Computed values

r2SCAN gives Ge2WO5 (P1) a density of 5.70 g/cm³, an energy above competing phases of 74 meV/atom and a cohesive energy of 5.52 eV/atom.

r2SCAN predicts that Sc4Ti2O3N3 (P-3m1) has a formation energy of -2.60 eV per atom.

r2SCAN+U gives the (100) face of MnTe2O5 (P42/nbc) a surface energy of 0.57 J/m².

r2SCAN+rVV10 predicts that UReO6 (R-3) has a computed band gap of 0.00 eV.

r2SCAN+rVV10 gives La3NbS5 (Pnma) a net magnetic moment of 0.00 μB per atom.

r2SCAN predicts that Mn2PdSi (Fm-3m) has a formation energy of -0.30 eV per atom.

r2SCAN gives FeTa3N6 (Pnma) a density of 9.70 g/cm³, an energy above competing phases of 144 meV/atom and a cohesive energy of 6.63 eV/atom.

r2SCAN predicts that Mg2MnNi4Sn (I4/mmm) has a net magnetic moment of 0.67 μB per atom.

r2SCAN gives Ba5PbNb2S10 (Fmm2) a volume of 27.7 Å³ per atom.

r2SCAN+U gives RbFeO2 (R-3c) a density of 4.22 g/cm³.

r2SCAN+U predicts that ferric titanate (Cc) has a largest altermagnetic splitting of 0.20 eV, a mean altermagnetic splitting of 0.053 eV and a lead of the best altermagnetic order over the best other of 31.9 meV per magnetic atom.

In the lab, GdAlO3 (Pnma) shows an ordered moment of 6.1 μB (for Gd, below 0.83 of the Néel temperature, neutron diffraction). r2SCAN gives GdAlO3 perovskite (Pnma) a largest atomic moment of 6.86 μB, a magnetisation of 0.00 T and a lead of parallel spins over the best other order of -2 meV per magnetic atom.

r2SCANh predicts that Be4Ga2Ge3SiN10 (P2) has a formation energy of -0.84 eV per atom.

r2SCAN gives ZrMn2Ga2 (I4/mmm) a volume of 17.0 Å³ per atom.

PBEsol predicts that the (111) face of LiNiPd2 (P4/mmm) has a work function of 4.52 eV.

r2SCAN gives olivine magnesium orthosilicate a net magnetic moment of 0.00 μB per atom.